With r2SCAN meta-GGA, we obtain for a Ga atom (bonded to 4 O; 2.99 Å from the defect) at interstitial H (charge +1; as a hydroxyl; nearest metals Zn at 2.5 Å, Zn at 2.5 Å, In at 2.7 Å, Ga at 3.0 Å and Ga at 3.0 Å) in a-InGaZnO4 obtained at a quenching rate of 270 K ps⁻¹ (remark: such values missed their lab check; a learned potential made the glass) a quadrupole coupling C_Q of ⁷¹Ga of -6.5 MHz and a field-gradient asymmetry η of 0.86.